Simulation summary

orthorhombic CaO2H2 (space group Pmn21, no. 31) by DFT-PBE => mass density 1.70 g/cm^3, formation energy ΔEcp relative to the most competing phases 61 meV/atom, atomization energy per atom 4.36 eV/atom; vs observed: CaO2H2 (P-3m1): cohesive energy 2097.9 kJ/mol (298.15 K, enthalpy of atomisation at 298 K); CaO2H2 (hexagonal, P-3m1): density 2240 kg/m³ (298 K)
MoP8 (space group C2/m) by DFT-r2SCAN => mass density 3.51 g/cm^3, atomization energy per atom 3.81 eV/atom, total density of states (TDOS) at EF 0.10 per eV per atom
orthorhombic Mn3CoNi3Sn (space group Pmm2, no. 25) by DFT-PBE => mass density 8.22 g/cm^3, formation energy ΔEcp relative to the most competing phases 95 meV/atom, atomization energy per atom 4.32 eV/atom, total density of states (TDOS) at EF 0.58 per eV per atom
cubic Pt3Tl (space group Pm-3m, no. 221) by DFT-r2SCAN => mass density 19.55 g/cm^3, formation energy ΔEcp relative to the most competing phases 47 meV/atom, atomization energy per atom 4.83 eV/atom, total density of states (TDOS) at EF 0.86 per eV per atom
orthorhombic Gd6MgCoCu (space group Immm, no. 71) by DFT-r2SCAN => mass density 7.38 g/cm^3, formation energy ΔEcp relative to the most competing phases 24 meV/atom, atomization energy per atom 3.89 eV/atom, total density of states (TDOS) at EF 0.79 per eV per atom
monoclinic K2Pt3O8 (space group C2/m, no. 12) by r2SCAN+rVV10 => mass density 6.77 g/cm^3, formation energy ΔEcp relative to the most competing phases 38 meV/atom, atomization energy per atom 4.24 eV/atom, total density of states (TDOS) at EF 0.07 per eV per atom
cubic NaLiBa2 (space group Pm-3m, no. 221) by DFT-r2SCAN => mass density 2.62 g/cm^3, formation energy ΔEcp relative to the most competing phases 29 meV/atom, atomization energy per atom 1.67 eV/atom, total density of states (TDOS) at EF 1.42 per eV per atom
orthorhombic Cs2KP (space group Pmmn, no. 59) by r2SCAN+rVV10 => mass density 3.71 g/cm^3, formation energy ΔEcp relative to the most competing phases 71 meV/atom, atomization energy per atom 1.80 eV/atom
orthorhombic lead aluminate (space group Amm2, no. 38) by DFT-PBE => mass density 5.44 g/cm^3, atomization energy per atom 5.61 eV/atom; vs observed: PbAl2O4 (P21): density 5640 kg/m³
tetragonal Gd5Cu10Ge3Si7 (space group I4mm, no. 107) by r2SCAN+rVV10 => mass density 7.66 g/cm^3, formation energy ΔEcp relative to the most competing phases 0 meV/atom, atomization energy per atom 4.96 eV/atom, total density of states (TDOS) at EF 0.25 per eV per atom
tetragonal HfV2 (space group I41/amd, no. 141) by DFT-r2SCAN => mass density 9.26 g/cm^3, formation energy ΔEcp relative to the most competing phases 29 meV/atom, atomization energy per atom 5.21 eV/atom, total density of states (TDOS) at EF 1.24 per eV per atom; vs observed: HfV2 (Laves C15, Fd-3m): density 9.3 g/cm³
RbFe2S3 (space group Cmcm) by DFT-PBE => mass density 3.36 g/cm^3, formation energy ΔEcp relative to the most competing phases -24 meV/atom, atomization energy per atom 4.07 eV/atom